- CrMnRh4Al2 (P4/mmm, no. 123): N12 density of states within about 0.4 eV of the Fermi level 0.604 states/eV per atom, spin polarisation near the Fermi level 74.39 %, largest spin moment on one atom 3.501 μB
- SnSi7C2Ge6 (Imm2, no. 44): DFT (r2SCAN) density of states within about 0.4 eV of the Fermi level 0.160 states/eV per atom
- Nb4NiAs (P4/mcc), neutral As vacancy, 24-atom cell: DFT (r2SCAN) density of states within about 0.4 eV of the Fermi level 0.964 states/eV per atom
- Zr2TiSnTe8 (P2/m, no. 10): rVV10 volume 32 Å³ per atom
- PdWP2 (P6_3/mmc, no. 194), (10-10) surface plane, 11.8-Å-thick slab: DFT (PBEsol) surface energy 1.6 J/m²
- BaPd2InAl (Cmme, no. 67): DFT (r2SCAN) density of states within about 0.4 eV of the Fermi level 0.506 states/eV per atom
- MgCd5Te6 (R3), neutral Te vacancy (site 1 of 4), 24-atom cell: hybrid DFT (HSE06) calculated widest gap near the Fermi level 1.688 eV, calculated gap between filled and empty levels 1.688 eV
- Ca2Zn2PS2Cl (Imm2): SevenNet-0 (machine-learned potential) formation energy -1.2 eV per atom
- Sc6Ir3RhCu2 (Cm, no. 8): DFT (r2SCAN) volume 17 Å³ per atom
- MgCdZn3Te5 (Cm), (010) surface, 8.8 Å film: WC (remark: doubtful: it includes the strain energy of another functional's geometry) surface energy 0.3 J/m²
- Ba2MgAl3Ge4 (C222, no. 21): hybrid DFT (HSE06) density of states within about 0.4 eV of the Fermi level 0.231 states/eV per atom
- LaCrS3 (Pnma, no. 62), (001) surface plane, 6.5-Å-thick slab: optB88-vdW electron affinity 3.9 eV